First-principles data

| Crystal | Symmetry | System | Functional | Remark | Result |
|---|---|---|---|---|---|
| Ge | - | substitutional gold, most stable geometry for each charge state | DD-r²SCAN | the spin is unsure | relaxation volume (charge 0) 4.6 Å³; slope of the formation energy with tensile biaxial strain in the (001) plane (charge 0) -28 meV/%; slope of the formation energy with tensile strain under uniaxial stress along [110] (charge 0) -14 meV/% |
| o-HfO2 | #29 | indium-on-hafnium substitution, charge 0, spin 1/2, about C1 symmetry, nucleus: In with 7 O at 2.07 to 2.47 Å, part of the defect, 2.47 Å from the atom with the most spin | HSE06 | a lower, rearranged state exists; the electron may be partly the host's own; the isotropic part lacks core polarization | isotropic ¹¹⁵In hyperfine coupling a -101 MHz; axial ¹¹⁵In hyperfine coupling b (A∥ = a + 2b) 2.46 MHz |
| near-interface oxygen vacancy in a-ZrO2/a-SiO2 | - | z = 5.7 Å into a-ZrO2 (z = 0 at interface 2), bonding neighbors: 3 Zr | HSE06 | one site in one model | net spin moment (charge state +1) 1 μB; shortest distance across the vacancy, Zr-Zr (charge state +1) 3.28 Å; largest Hirshfeld spin of one atom, on Zr (charge state +1) 0.40 μB |
| clean (101) face of TiO2 in the anatase structure | - | O atom (bonded to H and C, and to Ti of the surface; donating an H bond to O) of intact adsorbed acetylacetone (enol), at a coverage of 0.86/nm² | r²SCAN ΔSCF on r²SCAN+rVV10 geometries | not checked against measurements | core-level O 1s binding-energy shift (relative to O bonded to H and C in gaseous Hacac) 0.60 eV; initial-state part of the O 1s shift (relative to O bonded to H and C in gaseous Hacac) 1.90 eV; final-state (screening) part of the O 1s shift (relative to O bonded to H and C in gaseous Hacac) -1.30 eV |
| amorphous In-Ga-Zn oxide (In:Ga:Zn = 2:1:3) | - | Zn atom (bonded to 4 O and 1 H; to 4 O without the defect; 1.87 Å from the defect) at an O vacancy holding two H (charge 0; as two H on metals; the missing O was bonded to 2 In and 2 Zn; nearest metals In at 2.2 Å, In at 2.2 Å, Zn at 2.4 Å, Zn at 3.1 Å and Zn at 3.1 Å) | r2SCAN | such values missed their lab check; a learned potential made the glass; the sign means little, as η is near 1 | quadrupole coupling C_Q of ⁶⁷Zn 15.6 MHz; field-gradient asymmetry η 0.93 |
| cubic Al | #225 | Mn on Al's site at the 1/2⟨110⟩ 60° dislocation, b = 1/2⟨110⟩, line direction ⟨110⟩, slip plane (111), defect spacing of 8.5 Å along the line | PBEsol | the same calculation in r2SCAN missed its lab check | binding energy to the dislocation (positive if they attract) 0.24 eV |
| anion-doped polar o-ZrO2 with 3.12% of the anion sites occupied by N and 1.56% of the O sites vacant as charge compensation | - | (111) film, 0% biaxial strain, Zr32O61N2 supercell, uniform switching with polar and spacer layers exchanging roles | LDA | not checked against measurements | switching barrier 50.8 meV per formula unit; energy of the reversed state relative to the start, with the dopants left in place 36.4 meV per formula unit; spontaneous polarization (half the charge switched along c) 53.3 μC/cm² |
| alpha-quartz GeO2 | #152 | fluorine–vacancy defect pair (F_O–V_O), charge 0, spin 1/2, about C1 symmetry, nucleus: O with 2 Ge at 1.73 to 1.79 Å, 1.79 Å from the atom with the most spin | DD-PBE0 on HSE06 geometries | this charge is never the stable one | isotropic ¹⁷O hyperfine coupling a -60.8 MHz; axial ¹⁷O hyperfine coupling b (A∥ = a + 2b) -8.71 MHz; quadrupole coupling eQVzz/h of ¹⁷O -7.81 MHz; net spin on the atom (in its Voronoi cell) 0.054 electrons |